Simulation summary

Crystal; Symmetry; Case; Theory; Remark; Result
K2UF6 (potassium uranium fluoride); P-62m; (10-10)-oriented surface, d_slab = 22.7 Å; hybrid DFT (HSE06); doubtful: it includes the strain energy of another functional's geometry; γ_surf 0.30 J/m^2
CdGa2SiAs4; I-42m; -; DFT (r2SCAN); -; "c33 104.5 GPa; c44 53.49 GPa; νH 0.256; isotropic aggregate VP 4.925 km/s; shear sound speed (polycrystalline) 2.822 km/s; θD from the mean sound velocity 326.4 K"
Y4Sb3Bi; Pm-3m; arsenic atom occupying a bismuth lattice site, sublattice concentration 1/4; DFT (r2SCAN); -; substitution energy E_sub -1.25 eV
Ga2Al3P3Sb2; Cm; Zn substituting for Ga (site 1 of 2), 1 in 6; hybrid DFT (HSE06); -; "calculated largest eigenvalue gap in the neighborhood of the Fermi level 1.093 eV; calculated HOMO-LUMO gap 0.000 eV"